Calculated properties

HfPtS4, sheet by PBE => ionization energy 6.11 eV
MgGeI4, sheet, on the lattice of CdGeI4 by HSE06 => ionization energy 6.30 eV
ordered SnS<sub>0.5</sub>Se<sub>0.5</sub>, two-dimensional structure by HSE06 (remark: doubtful: the k-points may have missed a band edge, or a crossing of bands) => ionization energy 4.49 eV
ZrSn<sub>3</sub>S<sub>8</sub>, two-dimensional structure, ε<sub>biax</sub> = +1.2% in plane by HSE06 => ionization energy 7.37 eV
germanium selenide (GeSe), two-dimensional structure by PBEsol => ionization energy 4.27 eV
Bi<sub>2</sub>Sb<sub>4</sub>Se<sub>6</sub>Te<sub>3</sub>, two-dimensional structure, ε<sub>biax</sub> = -2.4% in plane by HSE06@PBE => ionization energy 5.73 eV
cadmium fluoride (CdF<sub>2</sub>), two-dimensional structure, ε<sub>biax</sub> = +1% in plane by PBE => ionization energy 8.76 eV
molybdenum diselenide (MoSe<sub>2</sub>), two-dimensional structure by r2SCAN+rVV10+SOC => ionization energy 5.48 eV
WSeTe, two-dimensional structure by PBE (remark: doubtful) => ionization energy 5.28 eV
SnPtSe<sub>4</sub>, two-dimensional structure by RPBE => ionization energy 5.36 eV
ordered GaTe<sub>0.5</sub>Se<sub>0.25</sub>S<sub>0.25</sub>, two-dimensional structure by HSE06@PBE (remark: doubtful) => ionization energy 5.85 eV
ScSnSbS<sub>4</sub>, two-dimensional structure by PBEsol (remark: doubtful) => ionization energy 5.23 eV
WSSe, two-dimensional structure, ε<sub>biax</sub> = +1.6% in plane by r2SCAN (remark: doubtful) => ionization energy 5.86 eV
WS2, sheet, -2% biaxial strain in its plane by PBE => ionization energy 5.64 eV
WMoS4, sheet, -0.75% biaxial strain in its plane by RPBE => ionization energy 5.64 eV
TiSnS<sub>4</sub>, two-dimensional structure, ε<sub>biax</sub> = +3% in plane by revPBE => ionization energy 6.55 eV